Ruddlesden-Popper Ba3Hf2O7, (001) film at 0% biaxial strain, space group I4/mmm | DFT (PBEsol) (remark: not checked against measurements) | strain energy with respect to the stress-free structure 0.0 meV per formula unit | avg. in-plane stress (tensile +, compressive −) 0.0 GPa